{"formula": "Li2MgPb", "sg": "P63/mmc", "case": "neutral Li-on-Pb antisite, 24-atom cell", "xc": "GGA-PBEsol", "remark": "doubtful: the moment doesn't fit the electron count, so bands are partly filled on this k-mesh", "net spin moment of the cell [μB]": 1.152, "largest spin moment on one atom [μB]": 0.026}